compound; symmetry; theory; result
Sc4GeBiSe2; P2/m, monoclinic; DFT-r2SCAN; "unscreened plasma frequency 3.42 eV; Fermi velocity vF (rms) 5.76 ×10⁵ m/s; bulk resistivity × electron mean free path 24.6 ×10⁻¹⁶ Ω m²; minimum plasma frequency 3.15 eV; maximum Drude plasma frequency 3.61 eV; ρλ product along the best axis 22.7 ×10⁻¹⁶ Ω m²"
TiNbCo; Cmcm, orthorhombic; DFT-r2SCAN; density of electronic states at εF 0.46 per eV per atom
TiNi6Ga; P4/mmm, tetragonal; DFT-r2SCAN; "first-neighbor distance r(Ni–Ga) 2.50 Å; NN Ni–Ni separation 2.50 Å; first-neighbor distance r(Ti–Ni) 2.52 Å"
CaPtAl4; Cmcm; DFT-r2SCAN; "wavelength of the reflectance dip 500 nm; R at the reflectance dip 56 %"
KLa2TaO6; C2/m; DFT-r2SCAN; formation energy from the elements -3.35 eV per atom
EuAg4Sb2; R-3m, rhombohedral; DFT-r2SCAN; "ratio of absorption cross-section to particle volume for a small sphere suspended in water at wavelengths of 400 to 700 nm 12 μm²/μm³; ratio of absorption cross-section to particle volume for a small sphere suspended in water at wavelengths of 700 to 1350 nm 3.8 μm²/μm³"
TaIrB3; Cmcm, orthorhombic; DFT-r2SCAN; "ratio of absorption cross-section to particle volume for a small sphere suspended in water at wavelengths of 400 to 700 nm 12 μm²/μm³; ratio of absorption cross-section to particle volume for a small sphere suspended in water at wavelengths of 700 to 1350 nm 4.5 μm²/μm³"
SrZr(PO4)2; C2/m, monoclinic; DFT-r2SCAN; "shear modulus μ 41.8 GPa; tensile modulus 103 GPa; Poisson's ratio σ 0.24; calculated density 3.65 g/cc; bulk modulus (K) 57.5 GPa; universal elastic anisotropy (AU) 1.1"
Ba4OF6; P63mc, hexagonal; DFT-HSE06; calculated band gap Eg 5.27 eV
NaPbClF2; Cmcm, orthorhombic; DFT-r2SCAN; "occupation n_6s per Pb atom 1.9; centroid of the occupied Pb 6s PDOS (E_VBM = 0) -4.93 eV; occupation n_6p per Pb atom 0.8; centroid of the occupied Pb 6p PDOS (E_VBM = 0) -2.90 eV; occupation n_3p per Cl atom 5.6; centroid of the occupied Cl 3p PDOS (E_VBM = 0) -1.01 eV"
V5Ge2B; I4/mcm; DFT-r2SCAN; "mean V Bader volume 10.5 Å³; mean Ge Bader volume 18.0 Å³; mean B Bader volume 10.7 Å³"
SrAu10Ge2; Fmmm, orthorhombic; DFT-r2SCAN; "real part ε1 of the complex permittivity for 633 nm light -15; absorptive part ε2 of the complex permittivity for 633 nm light 18"
NaCrSnS4; Pm, monoclinic; DFT-r2SCAN; "electron density-of-states effective mass 0.76 m_0; conduction band effective density of states Nc at 300 K 1.7e+19 cm⁻³; separation between the lowest conduction band and the next one of the same spin 0.86 eV; hole mass 1.2 m_0; hole density-of-states effective mass 2.6 m_0; effective density of states in the valence band at 300 K 1e+20 cm⁻³"
BaAg2SiTe2Se2; C2, monoclinic; r²SCAN+rVV10 shifted to the HSE06 gap; "long-wavelength limit of the optical refractive index n∞ 2.74; ε_inf 7.52; n(589 nm) 3.06; zero-frequency electronic birefringence Δn(0) 0.223; Δn(589 nm) 0.324; optical absorption edge at 1 μm⁻¹ (direct transitions only) 2.00 eV"
CaAgGa2; Cmcm, orthorhombic; DFT-r2SCAN; "reflectance at 450 nm 57 %; reflectance at 550 nm 61 %; reflectance at 633 nm 61 %; reflectance at 650 nm 61 %"
ErPd2In; Fm-3m, cubic; DFT-r2SCAN; "unscreened plasma frequency 6.17 eV; Fermi velocity vF (rms) 7.69 ×10⁵ m/s; bulk resistivity × electron mean free path 10.2 ×10⁻¹⁶ Ω m²"